With r2SCAN with a full core hole, we obtain for an O atom (neighbours Ga at 1.85 Å (which has 4 O), Ga at 1.86 Å (4 O), Ga at 1.93 Å (3 O); 3.13 Å from the defect) at an O vacancy (charge 0; the missing O was bonded to 3 Ga; nearest metals Ga at 1.4 Å, Ga at 1.6 Å, Ga at 2.3 Å, Ga at 3.4 Å and Zn at 3.4 Å) in amorphous Ga-Zn-O with Ga:Zn = 2:1 (remark: such values missed their lab check; a learned potential made the glass) an E$_{onset}$(with defect) − E$_{onset}$(without defect) for the same atom's O K-edge absorption of -0.38 eV and an E$_{centroid}$(with defect) − E$_{centroid}$(without defect) for the same atom's O K-edge absorption of -0.07 eV.

With r2SCAN with a full core hole, we obtain for an O atom (of a hydroxyl; neighbours Ga at 1.86 Å (which has 4 O), Zn at 1.97 Å (4 O); H at 1.018 Å; 1.02 Å from the defect) at interstitial H (charge +1; as a hydroxyl; nearest metals Ga at 2.2 Å, Zn at 2.3 Å, Zn at 2.3 Å, Zn at 2.7 Å and Zn at 2.8 Å) in amorphous mixed oxide of indium, gallium and zinc in the atomic proportions 1:3:6 (remark: such values missed their lab check; a learned potential made the glass; includes a lasting rearrangement of the glass) an E$_{onset}$(with defect) − E$_{onset}$(without defect) for the same atom's O K-edge absorption of 1.45 eV and an E$_{centroid}$(with defect) − E$_{centroid}$(without defect) for the same atom's O K-edge absorption of 1.10 eV.

With r2SCAN with a full core hole, we obtain for an O atom (neighbours Ga at 1.84 Å (which has 4 O), Zn at 1.91 Å (3 O), Zn at 1.99 Å (4 O); 3.03 Å from the defect) at an O vacancy (charge +2; the missing O was bonded to 1 Ga and 3 Zn; nearest metals Zn at 2.3 Å, Zn at 2.4 Å, Zn at 2.5 Å, Ga at 3.1 Å and Zn at 3.4 Å) in amorphous Ga-Zn-O with Ga:Zn = 1:5 (remark: such values missed their lab check; a learned potential made the glass; includes a lasting rearrangement of the glass) an E$_{onset}$(with defect) − E$_{onset}$(without defect) for the same atom's O K-edge absorption of 0.12 eV and an E$_{centroid}$(with defect) − E$_{centroid}$(without defect) for the same atom's O K-edge absorption of 0.02 eV.

With r2SCAN with a full core hole, we obtain for an O atom (neighbours Ga at 1.94 Å (which has 3 O), Ga at 1.94 Å (5 O), In at 2.12 Å (6 O); 3.54 Å from the defect) at an O vacancy (charge 0; the missing O was bonded to 3 Ga; nearest metals Ga at 1.9 Å, Ga at 2.2 Å, Ga at 2.4 Å, Ga at 2.6 Å and Ga at 3.9 Å) in amorphous In-Ga-O with In:Ga = 1:5 (remark: such values missed their lab check; a learned potential made the glass) an E$_{onset}$(with defect) − E$_{onset}$(without defect) for the same atom's O K-edge absorption of -0.23 eV and an E$_{centroid}$(with defect) − E$_{centroid}$(without defect) for the same atom's O K-edge absorption of 0.07 eV.

With LAK with a full core hole on r2SCAN geometries, we obtain for an O atom (neighbours Ga at 1.85 Å (which has 4 O), Zn at 2.06 Å (5 O), In at 2.18 Å (5 O); 1.74 Å from the defect) at an O vacancy (charge +2; the missing O was bonded to 2 In and 2 Zn; nearest metals In at 2.0 Å, Zn at 2.5 Å, In at 2.6 Å, Zn at 3.1 Å and Zn at 3.3 Å) in amorphous InGaZnO4 of low density (5.53 g/cm³) (remark: such values missed their lab check; a learned potential made the glass; includes a lasting rearrangement of the glass) an E$_{onset}$(with defect) − E$_{onset}$(without defect) for the same atom's O K-edge absorption of -0.54 eV and an E$_{centroid}$(with defect) − E$_{centroid}$(without defect) for the same atom's O K-edge absorption of -0.27 eV.

Calculations on an O atom (neighbours Ga at 1.82 Å (which has 4 O), Ga at 1.84 Å (5 O), Ga at 2.34 Å (4 O); 2.8 Å from the defect) at an O vacancy (charge 0; the missing O was bonded to 3 Ga; nearest metals Ga at 1.7 Å, Ga at 1.7 Å, Ga at 2.1 Å, Ga at 3.1 Å and Ga at 3.2 Å) in amorphous Ga2O3 with r2SCAN with a full core hole (remark: such values missed their lab check; a learned potential made the glass) yield an E$_{onset}$(with defect) − E$_{onset}$(without defect) for the same atom's O K-edge absorption of -0.63 eV and an E$_{centroid}$(with defect) − E$_{centroid}$(without defect) for the same atom's O K-edge absorption of -0.48 eV.

With r2SCAN with half a core hole, we obtain for an O atom (neighbours Ga at 1.82 Å (which has 4 O), Ga at 1.91 Å (4 O), Ga at 2.06 Å (6 O); 2.67 Å from the defect) at an O vacancy (charge 0; the missing O was bonded to 3 Ga; nearest metals Ga at 1.6 Å, Ga at 1.6 Å, Ga at 2.3 Å, Ga at 3.3 Å and Ga at 3.7 Å) in amorphous Ga-Zn oxide (Ga:Zn = 5:1) (remark: such values missed their lab check; a learned potential made the glass) an E$_{onset}$(with defect) − E$_{onset}$(without defect) for the same atom's O K-edge absorption of -0.25 eV and an E$_{centroid}$(with defect) − E$_{centroid}$(without defect) for the same atom's O K-edge absorption of -0.10 eV.

Calculations on the O atom (of those within 4 Å) whose 1s level changes most at an O vacancy (charge +2) in amorphous mixed oxide of indium, gallium and zinc in the atomic proportions 2:3:1 with r2SCAN with half a core hole (remark: such values missed their lab check; a learned potential made the glass; some sites include a lasting rearrangement of the glass) yield a chemical shift of the O K absorption edge onset relative to the same atom with no defect (top of the range over 36 sites) of 0.94 eV, an O K-edge onset shift std. dev. (1σ, 36 sites) of 0.51 eV, a mean change in the oxygen K-edge X-ray absorption onset energy of the same atom on introducing the defect (8 sites coordinated to 2 In and 1 Ga) of -0.28 eV, a ΔE$_{onset}$(O K-edge), defect minus pristine at the same atom, mean of 5 sites bonded to 2 In, 1 Ga and 1 Zn of 0.08 eV, a mean change in the oxygen K-edge X-ray absorption onset energy of the same atom on introducing the defect (7 sites coordinated to 1 In and 2 Ga) of 0.15 eV and a ΔE$_{onset}$(O K-edge), defect minus pristine at the same atom, mean of 4 sites bonded to 1 In, 2 Ga and 1 Zn of 0.13 eV.

Calculations on an O atom (of a hydroxyl; neighbours In at 2.13 Å (which has 6 O), In at 2.16 Å (6 O); H at 0.992 Å; 0.99 Å from the defect) at interstitial H (charge +1; as a hydroxyl; nearest metals In at 2.6 Å, In at 2.7 Å, In at 3.0 Å, In at 3.1 Å and In at 3.1 Å) in amorphous In-Zn-O with In:Zn = 2:1 with r2SCAN with half a core hole (remark: such values missed their lab check; a learned potential made the glass; includes a lasting rearrangement of the glass) yield an E$_{onset}$(with defect) − E$_{onset}$(without defect) for the same atom's O K-edge absorption of 1.83 eV and an E$_{centroid}$(with defect) − E$_{centroid}$(without defect) for the same atom's O K-edge absorption of 1.64 eV.

Calculations on an O atom (neighbours Zn at 2.04 Å (which has 4 O), Zn at 2.05 Å (4 O), Zn at 2.07 Å (4 O), In at 2.07 Å (4 O); 2.31 Å from the defect) at an O vacancy (charge +2; the missing O was bonded to 2 In and 2 Zn; nearest metals In at 2.1 Å, In at 2.2 Å, Zn at 2.4 Å, Zn at 2.7 Å and Zn at 3.3 Å) in amorphous In-Zn oxide (In:Zn = 1:1) with LAK with a full core hole on r2SCAN geometries (remark: such values missed their lab check; a learned potential made the glass) yield an E$_{onset}$(with defect) − E$_{onset}$(without defect) for the same atom's O K-edge absorption of -1.30 eV and an E$_{centroid}$(with defect) − E$_{centroid}$(without defect) for the same atom's O K-edge absorption of 0.17 eV.

With r2SCAN with half a core hole, we obtain for an O atom (of a hydroxyl; neighbours Zn at 1.97 Å (which has 5 O), Zn at 2.07 Å (5 O), Zn at 2.09 Å (5 O); H at 0.970 Å; 0.97 Å from the defect) at interstitial H (charge +1; as a hydroxyl; nearest metals Zn at 2.4 Å, Zn at 2.4 Å, Zn at 2.5 Å, Zn at 2.7 Å and In at 2.7 Å) in amorphous mixed oxide of indium, gallium and zinc in the atomic proportions 1:1:4 (remark: such values missed their lab check; a learned potential made the glass) an E$_{onset}$(with defect) − E$_{onset}$(without defect) for the same atom's O K-edge absorption of 2.11 eV and an E$_{centroid}$(with defect) − E$_{centroid}$(without defect) for the same atom's O K-edge absorption of 1.13 eV.

Calculations on a hydroxyl's O at interstitial H (charge +1) in amorphous mixed oxide of indium, gallium and zinc in the atomic proportions 5:1:3 with r2SCAN with a full core hole (remark: such values missed their lab check; a learned potential made the glass; some sites aren't minima in HSE06; some sites include a lasting rearrangement of the glass) yield an O K-edge XAS onset shift vs. the same atom without the defect (mean of 25 sites) of 1.83 eV, a minimum signed shift among 25 sites of the O K-edge NEXAFS onset from that of the same atom in the defect-free cell of 1.39 eV, a chemical shift of the O K absorption edge onset relative to the same atom with no defect (top of the range over 25 sites) of 2.26 eV, an O K-edge onset shift std. dev. (1σ, 25 sites) of 0.26 eV, a mean change in the oxygen K-edge X-ray absorption onset energy of the same atom on introducing the defect (8 sites coordinated to 2 In and 1 Zn) of 1.92 eV and a shift of the O K-edge absorption onset relative to the same atom without the defect, mean over the 7 sites bonded to 3 In of 1.70 eV.

With r2SCAN with half a core hole, we obtain for an O atom (neighbours Ga at 1.91 Å (which has 3 O), Zn at 2.11 Å (4 O), In at 2.12 Å (5 O), In at 2.31 Å (6 O); 2.36 Å from the defect) at an O vacancy (charge 0; the missing O was bonded to 1 In, 1 Ga and 1 Zn; nearest metals Ga at 1.4 Å, In at 1.8 Å, Zn at 2.4 Å, Zn at 3.2 Å and Zn at 3.3 Å) in amorphous In-Ga-Zn oxide (In:Ga:Zn = 1:1:2) (remark: such values missed their lab check; a learned potential made the glass) an E$_{onset}$(with defect) − E$_{onset}$(without defect) for the same atom's O K-edge absorption of -0.15 eV and an E$_{centroid}$(with defect) − E$_{centroid}$(without defect) for the same atom's O K-edge absorption of -0.04 eV.

With r2SCAN with half a core hole, we obtain for an O atom (of a hydroxyl; neighbours Ga at 1.88 Å (which has 4 O), Zn at 2.07 Å (5 O); H at 0.969 Å; 0.97 Å from the defect) at interstitial H (charge +1; as a hydroxyl; nearest metals Ga at 2.4 Å, Zn at 2.5 Å, Ga at 2.8 Å, Zn at 2.9 Å and Ga at 3.1 Å) in amorphous In-Ga-Zn oxide (In:Ga:Zn = 3:2:1) (remark: such values missed their lab check; a learned potential made the glass) an E$_{onset}$(with defect) − E$_{onset}$(without defect) for the same atom's O K-edge absorption of 1.59 eV and an E$_{centroid}$(with defect) − E$_{centroid}$(without defect) for the same atom's O K-edge absorption of 0.82 eV.

Calculations on an O atom (of a hydroxyl; neighbours Ga at 1.83 Å (which has 4 O), Zn at 1.92 Å (4 O); H at 0.981 Å; 0.98 Å from the defect) at interstitial H (charge +1; as a hydroxyl; nearest metals Ga at 2.4 Å, Zn at 2.6 Å, Ga at 2.7 Å, Ga at 2.9 Å and Zn at 3.0 Å) in amorphous mixed oxide of indium, gallium and zinc in the atomic proportions 1:3:2 with LAK with a full core hole on r2SCAN geometries (remark: such values missed their lab check; a learned potential made the glass) yield an E$_{onset}$(with defect) − E$_{onset}$(without defect) for the same atom's O K-edge absorption of 2.20 eV and an E$_{centroid}$(with defect) − E$_{centroid}$(without defect) for the same atom's O K-edge absorption of 1.11 eV.

With r2SCAN with half a core hole, we obtain for an O atom (neighbours Zn at 1.98 Å (which has 4 O), In at 2.11 Å (6 O), In at 2.18 Å (6 O), In at 2.19 Å (5 O); 2.28 Å from the defect) at an O vacancy (charge +2; the missing O was bonded to 3 In and 1 Zn; nearest metals In at 2.2 Å, In at 2.4 Å, In at 2.4 Å, Zn at 2.9 Å and Ga at 3.5 Å) in amorphous mixed oxide of indium, gallium and zinc in the atomic proportions 2:1:1 (remark: such values missed their lab check; a learned potential made the glass; includes a lasting rearrangement of the glass) an E$_{onset}$(with defect) − E$_{onset}$(without defect) for the same atom's O K-edge absorption of 0.05 eV and an E$_{centroid}$(with defect) − E$_{centroid}$(without defect) for the same atom's O K-edge absorption of -0.14 eV.